Calculated properties

La3O3Sb (No. 12), absolute temperature 600 K; r2SCAN; a-axis lattice thermal conductivity of a single 100 nm grain: 0.95 W/(m·K); phonon thermal conductivity in the b direction inside one 100 nm grain: 1.7 W/(m·K); κ_L ∥ c (within one 100 nm grain): 0.89 W/(m·K)